Calculated properties

With DFT-HSE06, we obtain for a Si dangling bond (backed by three O) with added NH2 near the interface of SiO2 on the polar faces of 4H-SiC (d = 4.6 Å into a-SiO2 from interface 1, 4H-SiC(0001) Si face / a-SiO2) (remark: one site in one model; shallow levels aren't counted; a lower structure may be missing) a stable charge across the gap of 4H-SiC of 0.00 e.